First-principles data

At the PBEsol level, the (110) surface of NiPd2Co2 [I4mm, no. 107] (7.4 Å thin film) shows a work function of 4.97 eV.

According to r2SCAN, the (110) surface of Zr2FeIn [P4/mmm] (11.1 Å film) (remark: doubtful) has a work function of 4.09 eV.

At the r2SCAN level, the (001) surface of PtRu6Ta5 [Immm, no. 71] (19.0 Å thin film) shows a work function of 4.71 eV.

According to LDA, the (11-20) surface of Ti4InC2P [P-6m2] (7.8 Å film) has a work function of 3.96 eV.

According to HSE06, neutral As on the S site (As_S) (next to 2 As and 1 In) in a sheet of InAsS3 (20-site supercell) (remark: doubtful) has a work function of 6.01 eV.

At the BEEF-vdW level, the (100) surface of InPt2Ca2 [C2/c, no. 15] (14.5 Å thin film) shows a work function of 3.47 eV.

In the lab, NbN (phase not stated) shows a work function of 3.92 eV. According to r2SCAN, the (110) surface of NbN [I41md] (4.1 Å film) has a work function of 2.76 eV.

According to r2SCAN, the (001) surface of Sc4FeTe [C2/c] (10.1 Å film) has a work function of 3.27 eV.

At the HSEsol level, the (100) surface of Mg2Ru2P [P4/mbm] (12.0 Å film) shows a work function of 3.40 eV.

According to MS-PBEl, the (100) surface of In2Ag2Au3 [C2/m, no. 12] (11.8 Å thin film) has a work function of 4.23 eV.

At the PBEsol level, the (001) surface of Sn2AuLi2 [I41/amd, no. 141] (4.9 Å thin film) shows a work function of 3.42 eV.

At the PBEsol level, the (11-20) surface of AlInSc [P-6m2, no. 187] (7.0 Å thin film) shows a work function of 4.21 eV.

At the r²SCAN+rVV10 level, the (001) surface of Mn4NbP2 [P42/mnm, no. 136] (7.2 Å thin film) shows a work function of 4.52 eV.

At the r2SCAN level, the (110) surface of CuW4Ta5 [P4/mmm, no. 123] (4.5 Å thin film) shows a work function of 4.67 eV.

At the PBEsol level, the (0001) surface of D024 ZrPd3 [P63/mmc] (6.9 Å film) shows a work function of 4.82 eV.

At the LDA level, the (010) surface of AuAgS2 [C2/m, no. 12] (3.6 Å thin film) shows a work function of 5.92 eV.

According to AM05, a (010) film of Ta5Ru (about 14 Å thick ({110} on the underlying cubic axes)) has a work function of 4.34 eV.

According to WC, the (110) surface of Zn2AuMg3 [P4/mmm, no. 123] (9.3 Å thin film) (remark: doubtful: the cells may differ in a second way, such as a distortion that only some of them made, so their differences needn't come from the stated change) has a work function of 4.01 eV.

According to optB88-vdW, the (101) surface of TaNb2W3 [P4/mmm] (12.2 Å film) has a work function of 4.02 eV.

According to HSE06, the (11-20) surface of Cu2RhBa [R3m, no. 160] (4.3 Å thin film) has a work function of 3.20 eV.

At the HSE12s level, the (101) surface of La2Ca4As3O2 [I4/mmm, no. 139] (13.3 Å thin film) shows a work function of 2.30 eV.

At the LDA level, the (110) surface of Zn3CrZr4 [P4/mmm, no. 123] (4.6 Å thin film) shows a work function of 3.55 eV.

At the PBEsol level, the (110) surface of Rh5Mg4Ge [P4/mmm, no. 123] (6.5 Å thin film) shows a work function of 4.45 eV.

At the HSE06 level, the (001) surface of Pb8Te [I4/mmm, no. 139] (5.0 Å thin film) (remark: doubtful) shows a work function of 3.66 eV.